DFT results

Crystal, Case, Method, Remark, Result
methylated silica glass (SiCOH) with equal numbers of methyl groups and Si atoms (simulation cell Si22C22O33H66), "reaction Si-CH3 + H2O → Si-OH + CH4 of one molecule with one Si-CH3 bond, single site chosen for a low-energy product: bond length 1.83 Å, Si under attack with 3 O and 1 C neighbors, departing C with 3 H and 1 Si neighbors and angles to the bond of 108°, 111° and 113°", r2SCAN+rVV10, the glass is a bond-switching model, "zero-point contribution to the precursor-state energy (referenced to the gas-phase molecule and pristine glass) 0.12 eV; ΔE_ZPE at the TS (vs. free gas + empty glass) -0.02 eV; ZPE of products minus ZPE of reactants (free gas and empty glass as reactants, by-product removed to the gas phase) 0.03 eV"
HfAl2O5 in the amorphous state, "reaction Hf-O + H2O → Hf-OH + H-O of one molecule with one Hf-O bond, at one 3.89 Å bond picked for a low transition state and for a low product, with the attacked Hf bonded to 6 O, and the leaving O to 1 Al and 2 Hf at angles of 64°, 67° and 134° to the bond", r2SCAN+rVV10, a learned potential made the glass; other bonds change too; counted from a lower form of the glass, zero-point contribution to the precursor-state energy (referenced to the gas-phase molecule and pristine glass) 0.08 eV
"hydrogenated amorphous silicon nitride (a-SiN:H, 20 at.% H, Si44N62H26 supercell)", "reaction Si-H + H2O → Si-OH + H2 of one molecule with one Si-H bond, for one representative 1.48 Å bond, attacked Si with Si–H 1.48 Å and Si–N 1.74, 1.75 and 1.78 Å, leaving H bonded to 1 Si", r2SCAN+rVV10, the glass is a bond-switching model, "zero-point contribution to the precursor-state energy (referenced to the gas-phase molecule and pristine glass) 0.08 eV; ΔE_ZPE at the TS (vs. free gas + empty glass) -0.04 eV; ZPE of products minus ZPE of reactants (free gas and empty glass as reactants, by-product removed to the gas phase) -0.15 eV"
FSG (SiOF) with 7 at.% F (modeled as Si36F8O68), "reaction Si-F + HF → Si-F + HF of one molecule with one Si-F bond, at one 1.58 Å bond picked for a low transition state, with the attacked Si bonded to F at 1.58, O at 1.60, O at 1.61 and O at 1.61 Å, and the leaving F to Si at 1.58 Å, the 2nd of 2 such", r2SCAN+rVV10, the glass is a bond-switching model, zero-point contribution to the precursor-state energy (referenced to the gas-phase molecule and pristine glass) 0.06 eV; ΔE_ZPE at the TS (vs. free gas + empty glass) 0.00 eV
"a-SiC:H (42 at.% H, Si40C44H60)", "reaction Si-C + H2O → Si-OH + H-C of one molecule with one Si-C bond, single typical site, bond length 1.88 Å, first shell of target Si: 4 C, of leaving C: 2 H and 2 Si, angles to the bond at C: 107°, 108°, 111°", r2SCAN+rVV10, the glass is a bond-switching model, zero-point contribution to the precursor-state energy (referenced to the gas-phase molecule and pristine glass) 0.05 eV; ΔE_ZPE at the TS (vs. free gas + empty glass) -0.04 eV; ΔZPE of reaction (vs. free molecule + bare glass) 0.15 eV
"a-SiCN:H (39 at.% H, Si36N22C28H54)", "reaction Si-C + H2O → Si-OH + H-C of one molecule with one Si-C bond, attack on Si bonded to 1 N and 3 C, cleaving one typical 1.9 Å bond to C that carries 1 H and 3 Si, at 104°, 110° and 121° to that bond", r2SCAN+rVV10, the glass is a bond-switching model, zero-point contribution to the precursor-state energy (referenced to the gas-phase molecule and pristine glass) 0.09 eV; ΔE_ZPE at the TS (vs. free gas + empty glass) -0.03 eV; ΔZPE of reaction (vs. free molecule + bare glass) 0.09 eV
"a-SiO2 (1 OH per 6 Si, Si36O75H6 supercell)", "reaction Si-O + HCl → Si-Cl + H-O of one molecule with one Si-O bond, one site picked for a low-lying product, d(Si–O) = 1.61 Å, ∠Si–O–Si = 141°, attacked Si bound to 4 O, leaving O to 2 Si", r2SCAN+rVV10, the glass is a bond-switching model, zero-point contribution to the precursor-state energy (referenced to the gas-phase molecule and pristine glass) 0.05 eV; ΔE_ZPE at the TS (vs. free gas + empty glass) 0.06 eV; ΔZPE of reaction (vs. free molecule + bare glass) 0.14 eV
Si4O5N2 in the amorphous state, "reaction Si-O + H2O → Si-OH + H-O of one molecule with one Si-O bond, one typical bond, r = 1.62 Å, θ(Si–O–Si) = 128°, nearest neighbors of attacked Si: 4 O, of leaving O: 2 Si", r2SCAN+rVV10, a learned potential made the glass, zero-point contribution to the precursor-state energy (referenced to the gas-phase molecule and pristine glass) 0.10 eV
methylated silica glass (SiCOH) with three Si atoms for every two methyl groups (simulation cell Si27C18O45H54), "reaction Si-O + HCl → Si-Cl + H-O of one molecule with one Si-O bond, at one 1.64 Å bond in a bridge with Si–O–Si angle 140°, chosen for an energetically low product, nearest neighbours 3 O and 1 C for the attacked Si and 2 Si for the leaving O", r2SCAN+rVV10, the glass is a bond-switching model, zero-point contribution to the precursor-state energy (referenced to the gas-phase molecule and pristine glass) 0.05 eV; ΔZPE of reaction (vs. free molecule + bare glass) 0.13 eV
phosphosilicate glass with one P to eight Si (modelled as Si32P4O74), "reaction P-O + HCl → P-Cl + H-O of one molecule with one P-O bond, at one 1.57 Å bond picked as typical, with the attacked P bonded to 4 O, and the leaving O to 1 P and 1 Si at an angle of 122° to the bond", r2SCAN+rVV10, the glass is a bond-switching model, zero-point contribution to the precursor-state energy (referenced to the gas-phase molecule and pristine glass) 0.05 eV; ΔE_ZPE at the TS (vs. free gas + empty glass) 0.10 eV
silicon-rich hydrogenated amorphous silicon nitride (SiN:H) with 13% H (modelled as Si52N56H16), "reaction Si-H + HF → Si-F + H2 of one molecule with one Si-H bond, at one 1.49 Å bond picked for a low product, with the attacked Si bonded to 1 H and 3 N, and the leaving H to 1 Si", r2SCAN+rVV10, the glass is a bond-switching model, "zero-point contribution to the precursor-state energy (referenced to the gas-phase molecule and pristine glass) 0.07 eV; ΔE_ZPE at the TS (vs. free gas + empty glass) -0.03 eV; ZPE of products minus ZPE of reactants (free gas and empty glass as reactants, by-product removed to the gas phase) -0.14 eV"
standard-density a-SiO2 network prepared by the bond-switch technique, "reaction Si-O + HF → Si-F + H-O of one molecule with one Si-O bond, one site picked for a low-lying product, d(Si–O) = 1.64 Å, ∠Si–O–Si = 143°, attacked Si bound to 4 O, leaving O to 2 Si", r2SCAN+rVV10, the glass is a bond-switching model, zero-point contribution to the precursor-state energy (referenced to the gas-phase molecule and pristine glass) 0.06 eV; ΔE_ZPE at the TS (vs. free gas + empty glass) -0.01 eV; ΔZPE of reaction (vs. free molecule + bare glass) 0.11 eV
amorphous SiOₓ with x = 1.5 (modelled as Si44O66), "reaction Si-Si + NH3 → Si-NH2 + H-Si of one molecule with one Si-Si bond, at one 2.36 Å bond picked for a low product, with the attacked Si bonded to 2 O and 2 Si, and the leaving Si to 2 O and 2 Si at angles of 97°, 115° and 117° to the bond", r2SCAN+rVV10, the glass is a bond-switching model, zero-point contribution to the precursor-state energy (referenced to the gas-phase molecule and pristine glass) 0.11 eV; ΔZPE of reaction (vs. free molecule + bare glass) 0.01 eV
a-SiOCN containing 11 at.% H (Si40O40N18C10H14 cell), "reaction Si-N + HCl → Si-Cl + H-N of one molecule with one Si-N bond, for a single 1.72 Å bond selected for its low transition-state energy, attacked Si coordinated by 1 O and 3 N, leaving N by 1 H and 2 Si at 116° and 116° to that bond", r2SCAN+rVV10, the glass is a bond-switching model, zero-point contribution to the precursor-state energy (referenced to the gas-phase molecule and pristine glass) 0.05 eV
C96H54 model of a-C:H at 36 at% H, "reaction C=C + HF → C(F)-CH of one molecule with one C=C bond, at one 1.35 Å bond picked as typical, with the attacked C bonded to 3 C, and the double bond's other C to 1 H and 2 C at angles of 120° and 124° to the bond", r2SCAN+rVV10, the glass is a bond-switching model, zero-point contribution to the precursor-state energy (referenced to the gas-phase molecule and pristine glass) 0.05 eV; ΔE_ZPE at the TS (vs. free gas + empty glass) 0.00 eV; ΔZPE of reaction (vs. free molecule + bare glass) 0.15 eV
La2Si2O7 in the amorphous state, "reaction La-O + H2O → La-OH + H-O of one molecule with one La-O bond, attack at the La of one LaO8 unit, on a typical 2.43 Å bond whose leaving O is linked to 1 Si and 2 La at 108° and 157° to it", r2SCAN+rVV10, a learned potential made the glass; other bonds change too, zero-point contribution to the precursor-state energy (referenced to the gas-phase molecule and pristine glass) 0.11 eV; ΔZPE of reaction (vs. free molecule + bare glass) 0.09 eV
"amorphous SiOC (9 at.% C, no H, modeled as Si42C10O64)", "reaction Si-O + HF → Si-F + H-O of one molecule with one Si-O bond, scission of a representative 1.6 Å bond, with 3 O and 1 C around the attacked silicon and 2 Si subtending 131° at the leaving oxygen", r2SCAN+rVV10, the glass is a bond-switching model, zero-point contribution to the precursor-state energy (referenced to the gas-phase molecule and pristine glass) 0.07 eV
hydrogenated amorphous silicon carbonitride (SiCN:H) with 21% H (modelled as Si46N32C26H28), "reaction Si-H + NH3 → Si-NH2 + H2 of one molecule with one Si-H bond, at one 1.47 Å bond picked as typical, with the attacked Si bonded to 1 H, 2 N and 1 C, and the leaving H to 1 Si", r2SCAN+rVV10, the glass is a bond-switching model; this glass's gap and easiest reactions may be those of defects, "zero-point contribution to the precursor-state energy (referenced to the gas-phase molecule and pristine glass) 0.13 eV; ZPE of products minus ZPE of reactants (free gas and empty glass as reactants, by-product removed to the gas phase) -0.16 eV"
a-Si:H with C_H = 10 at.% (simulation cell: H12Si108), "reaction Si-Si + NH3 → Si-NH2 + H-Si of one molecule with one Si-Si bond, attack on Si bonded to 4 Si at one representative 2.37 Å bond, displacing Si bonded to 4 Si at 90°, 96° and 116° to the breaking bond", r2SCAN+rVV10, a learned potential made the glass; other bonds change too; some cells of the glass have a lower form, zero-point contribution to the precursor-state energy (referenced to the gas-phase molecule and pristine glass) 0.12 eV; ΔZPE of reaction (vs. free molecule + bare glass) 0.00 eV
GeS2 in the amorphous state, "reaction Ge-S + HF → Ge-F + H-S of one molecule with one Ge-S bond, one typical bond, r = 2.26 Å, θ(Ge–S–Ge) = 82°, nearest neighbors of attacked Ge: 4 S, of leaving S: 2 Ge", r2SCAN+rVV10, a learned potential made the glass, zero-point contribution to the precursor-state energy (referenced to the gas-phase molecule and pristine glass) 0.06 eV; ΔE_ZPE at the TS (vs. free gas + empty glass) -0.05 eV; ΔZPE of reaction (vs. free molecule + bare glass) 0.03 eV
Si2N2O in the amorphous state, "reaction Si-O + H2 → Si-H + H-O of one molecule with one Si-O bond, scissile bond of 1.64 Å chosen to give a low-energy transition structure, attacked Si center bearing 1 O and 3 N, departing O 2-fold coordinated by Si with a bond angle of 115°", r2SCAN+rVV10, a learned potential made the glass, zero-point contribution to the precursor-state energy (referenced to the gas-phase molecule and pristine glass) 0.12 eV
methylated silica glass (SiCOH) with three Si atoms per methyl group (simulation cell Si30C10O55H30), "reaction Si-CH3 + HF → Si-F + CH4 of one molecule with one Si-CH3 bond, attack on Si bonded to 3 O and 1 C, cleaving one typical 1.84 Å bond to C that carries 3 H and 1 Si, at 111°, 111° and 111° to that bond", r2SCAN+rVV10, the glass is a bond-switching model, "zero-point contribution to the precursor-state energy (referenced to the gas-phase molecule and pristine glass) 0.07 eV; ΔE_ZPE at the TS (vs. free gas + empty glass) -0.02 eV; ZPE of products minus ZPE of reactants (free gas and empty glass as reactants, by-product removed to the gas phase) 0.05 eV"
GeO2 in the amorphous state, "reaction Ge-O + HF → Ge-F + H-O of one molecule with one Ge-O bond, single reaction site picked for a low TS: breaking bond 1.76 Å, first shell of attacked Ge 4 O, first shell of leaving O 2 Ge, angle at leaving atom 110°", r2SCAN+rVV10, a learned potential made the glass; other bonds change too, zero-point contribution to the precursor-state energy (referenced to the gas-phase molecule and pristine glass) 0.07 eV
amorphous SiBCN with 8% H (modelled as Si28B24N54C8H10), "reaction B-N + H2 → B-H + H-N of one molecule with one B-N bond, at one 1.55 Å bond picked for a low transition state, with the attacked B bonded to 3 N, and the leaving N to 2 B and 1 Si at angles of 105° and 118° to the bond", r2SCAN+rVV10, the glass is a bond-switching model; this glass's gap and easiest reactions may be those of defects, zero-point contribution to the precursor-state energy (referenced to the gas-phase molecule and pristine glass) 0.05 eV; ΔE_ZPE at the TS (vs. free gas + empty glass) 0.12 eV; ΔZPE of reaction (vs. free molecule + bare glass) 0.33 eV